DFT results

Formula & Case & Theory & Remark & Result \\
\hline
glassy Ga2O3 & O atom (bonded to 3 Ga; 2.74 Å from the defect) at an O vacancy with one H 2.9 Å away (charge -1; as H on metal; the missing O was bonded to 3 Ga; the metals nearest to the vacant site are Ga at 1.3 Å, Ga at 1.6 Å, Ga at 2.6 Å, Ga at 3.5 Å and Ga at 3.5 Å) & LAK on r2SCAN geometries & such values missed their lab check; a learned potential made the glass; metals trap two of the electrons & ¹⁷O quadrupole coupling C_Q (eQV_zz/h) 6.13 MHz \\
amorphous 5:1:6 indium-gallium-zinc oxide & O atom (bonded to 2 In and 1 Zn; 2.63 Å from the defect) at interstitial H (charge -1; as a hydroxyl; nearest metals Zn at 2.5 Å, Zn at 2.6 Å, Ga at 2.7 Å, In at 2.7 Å and In at 2.8 Å) & LAK on r2SCAN geometries & such values missed their lab check; a learned potential made the glass; it may ionize in a larger cell; metals trap two of the electrons, and in HSE06 such forms are almost never as stable as charge +1; includes a lasting rearrangement of the glass & ¹⁷O quadrupole coupling C_Q (eQV_zz/h) 4.37 MHz \\
amorphous In-Ga-O with In:Ga = 2:1 & O atom (bonded to 3 In and 1 Ga at 1.94 to 2.36 Å), quenched sample no. 4, free of defects & r2SCAN with semicore states & such values missed their lab check; a learned potential made the glass & ¹⁷O quadrupole coupling C_Q (eQV_zz/h) 3.45 MHz \\
amorphous In-Zn-O with In:Zn = 1:2 & O atom (bonded to 2 In and 2 Zn; 2.86 Å from the defect) at an O vacancy holding one H (charge +1; as H on metal; the missing O was bonded to 1 In and 3 Zn; nearest metals Zn at 1.9 Å, Zn at 1.9 Å, In at 2.4 Å, Zn at 2.8 Å and In at 3.0 Å) & HSE06 on r2SCAN geometries & such values missed their lab check; a learned potential made the glass; includes a lasting rearrangement of the glass & ¹⁷O quadrupole coupling C_Q (eQV_zz/h) -3.29 MHz \\
amorphous In-Ga-Zn oxide (In:Ga:Zn = 5:1:3) & O atom (bonded to 2 In and 2 Zn; 3.09 Å from the defect) at an O vacancy holding one H (charge +1; as H on metal; the missing O was bonded to 1 In, 1 Ga and 1 Zn; nearest metals Ga at 1.7 Å, Zn at 1.8 Å, In at 2.3 Å, Zn at 3.4 Å and In at 3.5 Å) & HSE06 on r2SCAN geometries & such values missed their lab check; a learned potential made the glass & ¹⁷O quadrupole coupling C_Q (eQV_zz/h) 1.36 MHz \\
amorphous In-Ga-O with In:Ga = 1:2 & O atom (neighbours Ga at 1.86 Å (which has 5 O), Ga at 1.93 Å (5 O), In at 2.44 Å (6 O); 2.87 Å from the defect) at an O vacancy (charge +2; the missing O was bonded to 1 In and 2 Ga; nearest metals Ga at 2.1 Å, Ga at 2.4 Å, Ga at 2.8 Å, In at 3.2 Å and Ga at 3.4 Å) & r²SCAN & such values missed their lab check; a learned potential made the glass; includes a lasting rearrangement of the glass & ¹⁷O quadrupole coupling C_Q (eQV_zz/h) 5.48 MHz; electric field gradient asymmetry parameter 0.39 \\
amorphous Ga-Zn-O with Ga:Zn = 1:5 & O atom (bonded to 1 Ga and 3 Zn at 1.93 to 2.05 Å), quenched sample no. 3, free of defects & r2SCAN with semicore states & such values missed their lab check; a learned potential made the glass & ¹⁷O quadrupole coupling C_Q (eQV_zz/h) -2.31 MHz \\
amorphous In-Zn oxide (In:Zn = 2:1) & O atom (bonded to 3 In at 2.05 to 2.14 Å), defect-free, quenched sample 5 & LAK on r2SCAN geometries & such values missed their lab check; a learned potential made the glass & ¹⁷O quadrupole coupling C_Q (eQV_zz/h) 5.55 MHz \\
amorphous Ga-Zn-O with Ga:Zn = 1:1 & O atom (bonded to 2 Ga and 1 Zn; to 2 Ga and 2 Zn without the defect; 2.38 Å from the defect) at interstitial H (charge +1; as a hydroxyl; nearest metals Zn at 2.3 Å, Ga at 2.3 Å, Zn at 2.4 Å, Ga at 2.6 Å and Ga at 2.6 Å) & LAK on r2SCAN geometries & such values missed their lab check; a learned potential made the glass & ¹⁷O quadrupole coupling C_Q (eQV_zz/h) 3.45 MHz \\
amorphous 1:4:1 indium-gallium-zinc oxide & O atom (bonded to 1 In and 2 Ga; 3.98 Å from the defect) at an O vacancy holding one H (charge -1; as H on metal; the missing O was bonded to 1 In and 3 Ga; nearest metals Ga at 1.8 Å, Ga at 2.0 Å, In at 2.5 Å, Ga at 2.5 Å and Ga at 3.1 Å) & r²SCAN & such values missed their lab check; a learned potential made the glass; metals trap two of the electrons, and in HSE06 such forms are almost never as stable as charge +1 & ¹⁷O quadrupole coupling C_Q (eQV_zz/h) 5.05 MHz; electric field gradient asymmetry parameter 0.26 \\
amorphous 1:3:6 indium-gallium-zinc oxide & O atom (bonded to 2 Ga and 1 Zn; 3.09 Å from the defect) at an O vacancy holding one H (charge -1; as H on metal; the missing O was bonded to 2 Ga and 1 Zn; nearest metals Ga at 1.7 Å, Zn at 1.9 Å, Ga at 2.5 Å, Zn at 3.2 Å and Ga at 3.3 Å) & LAK on r2SCAN geometries & such values missed their lab check; a learned potential made the glass; it may ionize in a larger cell; metals trap two of the electrons, and in HSE06 such forms are almost never as stable as charge +1 & ¹⁷O quadrupole coupling C_Q (eQV_zz/h) -4.26 MHz \\
amorphous 1:2:1 indium-gallium-zinc oxide & O atom (bonded to 1 In and 2 Ga at 1.84 to 2.18 Å), quenched sample no. 7, free of defects & LAK on r2SCAN geometries & such values missed their lab check; a learned potential made the glass & ¹⁷O quadrupole coupling C_Q (eQV_zz/h) 4.35 MHz \\
amorphous 1:1:4 indium-gallium-zinc oxide & O atom (bonded to 1 In and 3 Zn; to 1 In and 2 Zn without the defect; 3.99 Å from the defect) at interstitial H (charge +1; as a hydroxyl; nearest metals Zn at 2.4 Å, Zn at 2.5 Å, Zn at 2.5 Å, Zn at 2.7 Å and In at 3.2 Å) & HSE06 on r2SCAN geometries & such values missed their lab check; a learned potential made the glass & ¹⁷O quadrupole coupling C_Q (eQV_zz/h) 1.59 MHz \\
amorphous 4:1:1 indium-gallium-zinc oxide & O atom (bonded to 3 In; 3.92 Å from the defect) at interstitial H (charge +1; as a hydroxyl; nearest metals Ga at 2.6 Å, In at 2.6 Å, In at 2.8 Å, In at 3.0 Å and In at 3.3 Å) & LAK on r2SCAN geometries & such values missed their lab check; a learned potential made the glass; the structure isn't a minimum in HSE06; includes a lasting rearrangement of the glass & ¹⁷O quadrupole coupling C_Q (eQV_zz/h) -2.97 MHz \\
amorphous InGaZnO4 & O atom (bonded to 1 In, 1 Ga and 2 Zn; 2.75 Å from the defect) at an O vacancy with one H 2.1 Å away (charge -1; as H on metal; the missing O was bonded to 1 Ga and 2 Zn; the metals nearest to the vacant site are Zn at 1.4 Å, Ga at 1.6 Å, Zn at 2.8 Å, Zn at 3.4 Å and Zn at 3.6 Å) & HSE06 on r2SCAN geometries & such values missed their lab check; a learned potential made the glass; metals trap two of the electrons, and in HSE06 such forms are almost never as stable as charge +1 & ¹⁷O quadrupole coupling C_Q (eQV_zz/h) -2.34 MHz \\
amorphous 1:3:2 indium-gallium-zinc oxide & O atom (bonded to 1 In, 1 Ga and 2 Zn; 2.81 Å from the defect) at an O vacancy holding one H (charge +1; as H on metal; the missing O was bonded to 2 Ga and 1 Zn; nearest metals Ga at 1.8 Å, Ga at 1.9 Å, Zn at 2.2 Å, Ga at 2.9 Å and Zn at 3.4 Å) & HSE06 on r2SCAN geometries & such values missed their lab check; a learned potential made the glass & ¹⁷O quadrupole coupling C_Q (eQV_zz/h) 3.62 MHz \\